DFT results

According to DFT (r2SCAN), Na2LiP3O9·4H2O (P-1) has an electron DOS effective mass of 0.56 m_0, an effective density of states in the conduction band at 300 K of 1e+19 cm^-3, an energy of the next conduction band above the lowest one of 1.59 eV, a hole effective mass of 37 m_0, a density of states effective mass of holes of 15 m_0 and an effective DOS N_v (T = 300 K) of 1.4e+21 cm^-3.
According to r2SCAN+rVV10, BaAu2SnS4 (I222) has an electron DOS effective mass of 0.40 m_0, an effective density of states in the conduction band at 300 K of 6.3e+18 cm^-3, an energy of the next conduction band above the lowest one of 1.28 eV, a hole effective mass of 0.56 m_0, a density of states effective mass of holes of 0.68 m_0 and an effective DOS N_v (T = 300 K) of 1.4e+19 cm^-3.
At the DFT (r2SCAN) level, Yb6BaSi7O24 (P2_1/m) shows an electron DOS effective mass of 21 m_0, an effective density of states in the conduction band at 300 K of 2.3e+21 cm^-3, a CB1–CB2 separation within the CBM spin channel of 0.00 eV, a ΔE from CBM to opposite-spin CBM of 0.03 eV, a hole effective mass of 20 m_0 and a density of states effective mass of holes of 9.6 m_0.
At the r2SCAN+rVV10 level, C4H6N2O7SSr (P-1) shows an electron DOS effective mass of 17 m_0, an effective density of states in the conduction band at 300 K of 1.8e+21 cm^-3, an energy of the next conduction band above the lowest one of 0.05 eV, a hole effective mass of 3.7 m_0, an in-plane effective mass of holes of 2.5 m_0 and a density of states effective mass of holes of 4.9 m_0.
At the r2SCAN+rVV10 level, C15H8Cl4N2O (P-1) shows an electron DOS effective mass of 11 m_0, an effective density of states in the conduction band at 300 K of 9.1e+20 cm^-3, an energy of the next conduction band above the lowest one of 0.01 eV, a hole effective mass of 4.6 m_0, a density of states effective mass of holes of 6.7 m_0 and an effective DOS N_v (T = 300 K) of 4.4e+20 cm^-3.
According to DFT (r2SCAN), the strontium hafnium nitride SrHfN2 (P4/nmm) has an electron DOS effective mass of 1.0 m_0, an effective density of states in the conduction band at 300 K of 2.7e+19 cm^-3, an energy of the next conduction band above the lowest one of 0.70 eV, a hole effective mass of 0.70 m_0, a density of states effective mass of holes of 2.1 m_0 and an effective DOS N_v (T = 300 K) of 7.8e+19 cm^-3.
According to r2SCAN+U, MnFeF4 (P21/c) has an electron DOS effective mass of 0.53 m_0, an effective density of states in the conduction band at 300 K of 9.6e+18 cm^-3, a CB1–CB2 separation within the CBM spin channel of 0.63 eV, a hole effective mass of 22 m_0, a density of states effective mass of holes of 19 m_0 and an effective DOS N_v (T = 300 K) of 2.1e+21 cm^-3.
At the r2SCAN+rVV10 level, Cs2SeCl4 (I4/mmm) shows an electron DOS effective mass of 4.5 m_0, an effective density of states in the conduction band at 300 K of 2.4e+20 cm^-3, an energy of the next conduction band above the lowest one of 0.50 eV, a hole effective mass of 26 m_0, a density of states effective mass of holes of 21 m_0 and an effective DOS N_v (T = 300 K) of 2.5e+21 cm^-3.
According to r2SCAN+U, the sodium scandium molybdenum oxide Na2Sc2MoO6 (C2/m) has an electron DOS effective mass of 2.1 m_0, an effective density of states in the conduction band at 300 K of 7.9e+19 cm^-3, a CB1–CB2 separation within the CBM spin channel of 2.16 eV, a ΔE from CBM to opposite-spin CBM of 0.84 eV, a hole effective mass of 2.8 m_0 and a density of states effective mass of holes of 1.7 m_0.
At the r2SCAN+rVV10 level, NaPuCl4 (P4/mmm) shows an electron DOS effective mass of 10 m_0, an effective density of states in the conduction band at 300 K of 8.2e+20 cm^-3, a CB1–CB2 separation within the CBM spin channel of 0.23 eV, a ΔE from CBM to opposite-spin CBM of 1.58 eV, a hole effective mass of 3.8 m_0 and a density of states effective mass of holes of 4.0 m_0.
According to DFT (r2SCAN), the gold indium sulfide AuInS2 (P6_3/mmc) has an electron DOS effective mass of 0.23 m_0, an effective density of states in the conduction band at 300 K of 2.7e+18 cm^-3, an energy of the next conduction band above the lowest one of 1.17 eV, a hole effective mass of 0.65 m_0, a density of states effective mass of holes of 4.0 m_0 and an effective DOS N_v (T = 300 K) of 2e+20 cm^-3.
According to DFT (r2SCAN), Ag2K2TeO6 (C2/m) has an electron DOS effective mass of 12 m_0, an effective density of states in the conduction band at 300 K of 1e+21 cm^-3, a CB1–CB2 separation within the CBM spin channel of 0.05 eV, a hole effective mass of 7.0 m_0, a density of states effective mass of holes of 12 m_0 and an effective DOS N_v (T = 300 K) of 1e+21 cm^-3.
According to r2SCAN+rVV10, the potassium samarium thulium sulfide K3SmTm2S6 (C2/m) has an electron DOS effective mass of 1.4 m_0, an effective density of states in the conduction band at 300 K of 4.1e+19 cm^-3, an energy of the next conduction band above the lowest one of 0.47 eV, a hole effective mass of 0.87 m_0, a density of states effective mass of holes of 1.6 m_0 and an effective DOS N_v (T = 300 K) of 5.3e+19 cm^-3.
According to DFT (r2SCAN), GaMo4Te4Se4 (F-43m) has an electron DOS effective mass of 10 m_0, an effective density of states in the conduction band at 300 K of 8.4e+20 cm^-3, a CB1–CB2 separation within the CBM spin channel of 0.66 eV, a ΔE from CBM to opposite-spin CBM of 0.73 eV, a hole effective mass of 3.5 m_0 and a density of states effective mass of holes of 2.4 m_0.
According to r2SCAN+rVV10, ZrK2Se2S (C2/c) has an electron DOS effective mass of 1.6 m_0, an effective density of states in the conduction band at 300 K of 4.9e+19 cm^-3, an energy of the next conduction band above the lowest one of 0.90 eV, a hole effective mass of 1.0 m_0, a density of states effective mass of holes of 2.0 m_0 and an effective DOS N_v (T = 300 K) of 7.4e+19 cm^-3.
At the DFT (r2SCAN) level, chalcomenite (CuSeO3·2H2O) shows an electron DOS effective mass of 10 m_0, an effective density of states in the conduction band at 300 K of 8.3e+20 cm^-3, a CB1–CB2 separation within the CBM spin channel of 0.04 eV, a hole effective mass of 13 m_0, a density of states effective mass of holes of 12 m_0 and an effective DOS N_v (T = 300 K) of 1.1e+21 cm^-3.